Q: What does r²SCAN give for ordered Ta<sub>0.5</sub>Nb<sub>0.5</sub>N in P-3m1 ((11-20) biaxial strain, ε = +1.5%) (remark: doubtful)?
A: The average Fermi velocity is 4.590 10⁵ m/s.

Task: estimate the GGA-PBEsol result for full-Heusler Co<sub>2</sub>FeGe ((110) biaxial strain, ε = -3%).
Answer: average Fermi velocity 2.327 10⁵ m/s, degree of spin polarisation around E<sub>F</sub> -64.33 %, maximum local spin moment 2.715 Bohr magnetons, energy difference ΔE with respect to the unstrained lattice 26.24 meV/atom and mean in-plane stress (negative in compression) -12.69 GPa

Task: estimate the r²SCAN result for Ni<sub>2</sub>RhW in I4/mmm ((100) biaxial strain, ε = -0.5%).
Answer: average Fermi velocity 3.448 10⁵ m/s, energy difference ΔE with respect to the unstrained lattice 0.602 meV/atom and mean in-plane stress (negative in compression) -1.552 GPa

Task: estimate the MS-PBEl result for ordered Hf<sub>0.5</sub>Zr<sub>0.5</sub>N in P-6m2 (remark: doubtful).
Answer: average Fermi velocity 4.805 10⁵ m/s